Simulation summary

r2SCAN meta-GGA gives ScTi2Zn6 [P6/mmm] a spectral reflectance R(λ) at 450 nm of 49 %, a spectral reflectance R(λ) at 550 nm of 52 %, a spectral reflectance R(λ) at 633 nm of 51 % and a spectral reflectance R(λ) at 650 nm of 51 %.
r2SCAN meta-GGA gives Sr2Mg4Au3In [P-4m2] an unscreened plasma frequency of 4.90 eV, a root-mean-square Fermi velocity of 6.60 ×10⁵ m/s, a product of resistivity and mean free path of 15.0 ×10⁻¹⁶ Ω m², a minimum plasma frequency of 3.18 eV, a ħω_p (max) of 5.56 eV and a best-axis ρλ of 11.9 ×10⁻¹⁶ Ω m².
r2SCAN meta-GGA gives ScTaFe2 [Fm-3m] a volume of 14.4 Å3/atom.
r²SCAN+U predicts that CuFeCrO4 [P4122] has a magnetic moment per atom of 0.14 μB per atom.